Q: What does HSE06 give for the Vac_Zn-In_Zn complex in OZn (in the lowest form on its migration path) (remark: a rival form or path lies close; not checked against measurements)?
A: The P_min (q = -1, EF at VBM), lowest principal value of the elastic dipole tensor Pij (P > 0 for expansion) is 1.6 eV, the intermediate principal value of the force dipole tensor (elastic dipole, positive for dilation of the crystal) in the -1 charge state, EF at the valence band top is 7.1 eV and the elastic dipole tensor, max. principal value (q = -1, EF at VBM, > 0 for expansion) is 7.3 eV.

Q: What does r2SCAN+rVV10 give for SiH2(NHtBu)2 adsorbed on amorphous SiO2 with 4.1 Si-CH3 per nm² (coverage 0.69 per nm², intact) (remark: not checked against measurements; one small patch, and a learned potential made the glass)?
A: The E_ads (negative for stable adsorption) is -0.65 eV.

Q: What does RPBE ΔSCF on r2SCAN+rVV10 geometries give for an N atom (bonded to H and 2 C) of intact adsorbed imidazole on O(2×2)/Ru(0001) surface with hcp-site O at 1/4 ML coverage (coverage 0.99 per nm²) (remark: its lab check passed, but had no case like this; the hole is probably overscreened in this small cell)?
A: The N 1s XPS peak position on a Fermi-referenced binding-energy scale calibrated with one measured line is 401.25 eV.

Q: What does PBEsol give for polar orthorhombic (Pca21) ZrO2 with La on 3.12% of the cation sites, Gd on 3.12% of the cation sites and compensating vacancies on 1.56% of the O sites (stress-free, one quasi-random Zr30LaGdO63 cell, uniform polarization reversal with oxygen crossing the cation planes, through Pbcm) (remark: not checked against measurements)?
A: The energy barrier to polarisation reversal, ΔEb is 125.4 meV per formula unit, the energy of the switched state referenced to the as-built state, dopants staying on the same sites is -3.3 meV per formula unit and the Psp (half the switching charge along c) is 65.4 μC/cm2.

Task: estimate the harmonic transition-state theory on RPBE//rev-vdW-DF2 result for the reaction CoH(PF3)* → Co(PF3)* + H* on Al/Co-terminated CoAl(110) (remark: the program warned about an electronic state).
Answer: log₁₀(k_−1/s⁻¹), reverse step, per site with θ = 1 for each reacting adsorbate, T = 300 °C 12.1

Q: What does rev-vdW-DF2 give for CH3 adsorbed on Mo(110) precovered with 7.1 F per nm² (1.12 nm² cell) (remark: the layer rearranges into a higher form than its reference, and a lower one may exist)?
A: The Bader net charge Q_ads is -0.42 e, the change in work function due to adsorption is -0.40 eV and the ω_max of the adsorbate (harmonic) is 2908 1/cm.

Task: estimate the ωB97X-D3(BJ) result for gaseous B(OMe)3⁺ (doublet, cation of: trimethoxyborane).
Answer: Hirshfeld charge on B 0.37 e, minimum Hirshfeld charge of any OMe ligand 0.06 e, most positive Hirshfeld fragment charge of a methoxo (OCH₃) ligand 0.51 e, B Hirshfeld spin population 0.01, lowest Hirshfeld spin density on a single methoxy group 0.04 and maximum Hirshfeld spin population on a single methoxide ligand 0.90

Q: What does r2SCAN-D4//ωB97X-D3(BJ) give for the gas-phase dissociative ionization e⁻ + AsMe2(iPr) → AsMe2⁺ + iPr + 2 e⁻ (remark: not checked against measurements)?
A: The thermochemical reaction threshold ΔE(0 K) is 10.21 eV.